When KMg4PAs2 [P4/mmm] is calculated with GGA-PBEsol, the lowest optical phonon at the zone centre (negative if imaginary) is 47.81 cm⁻¹.
When CoPd5 [R32] is calculated with MEAM (force field), the volume is 14.0 Å³ per atom.
When Zr2Si (dizirconium silicide) [P4/nmm] is calculated with RPA@r2SCAN, the energy of formation is -0.67 eV per atom. Experimentally, Zr2Si (I4/mcm) has a formation enthalpy of -210 kJ/mol (298 K).
When CaCuO2 [P4/mmm] is calculated with WC, the energy of formation is -1.83 eV per atom.